Crystal, Space group, System, Method, Remark, Work function [eV]
TaFeSi, #62, "(1 0 0) slab, 12.2 Å film", PBEsol, -, 5.06
CoCuInBi, Pmc21, "(110) surface, 12.9 Å film", WC, -, 4.07
MgNbCo2, #225, "(1 1 0) slab, 8.4 Å film", HISS, -, 4.42
Nb3WSe8, #8, "ultrathin sheet, 1 layer", HSE06+D3(BJ), -, 5.62
AuAgSn2, P21/m, "(010) surface, 6.5 Å film", sX-LDA, "doubtful: the k-mesh, or the interpolation on it, may be too coarse", 4.42
TaW2Mo, #216, "(1 1 0) slab, 6.7 Å film", HISS+SOC, -, 4.91
Sc3Zn4Al2, #12, "(0 0 1) slab, 14.5 Å film", r2SCAN, -, 3.79
MgNi2H3, #64, "(1 1 0) slab, 6.0 Å film", r2SCAN, -, 4.01
Co2PtNi2, #166, "(10-11) slab, 8.9 Å film", r2SCAN, -, 4.75
La2Pt3NiIn2, #156, "(11-20) slab, 4.6 Å film", HISS, -, 3.29
Nb2Se3, P3m1, "sheet, 1 layer", rVV10, doubtful, 5.24
Mo3GeSi5, #44, "(0 1 0) slab, 19.3 Å film", LDA, -, 5.05
YScPd2, #123, "(1 1 0) slab, 9.5 Å film", LDA, -, 3.50
CoNiCu, P4mm, "(110) surface, 5.2 Å film", r2SCAN, -, 4.63
Ag4CuIn, #123, "(1 1 0) slab, 6.3 Å film", r2SCAN, -, 4.29
Hf2TaSn2Se10, #12, "ultrathin sheet, 1 layer", rVV10, -, 5.58
Ta3Ni4, #139, "(1 0 0) slab, 4.7 Å film", r2SCAN, -, 4.15
FeCu2Al4, #166, "(10-11) slab, 10.5 Å film", rMS-RPBEl, -, 3.91
Sc3CoCu2, #65, "(0 1 0) slab, 13.4 Å film", HSE06, -, 3.64
AlB2As3, #119, "(1 0 0) slab, 5.3 Å film", r2SCAN, -, 5.04
Y3AuAl3Ge2, #189, "(10-10) slab, 12.1 Å film", PBEsol, -, 2.97
Hf2IrSi2, Immm, "(100) surface, 3.8 Å film", r²SCAN+SOC, -, 4.40
L12 titanium trialuminide, -, "(1 1 1) slab, 6.8 Å film", rev-vdW-DF2, -, 4.60
La2Pd6Zn, #164, "(10-11) slab, 7.6 Å film", PBEsol, -, 3.05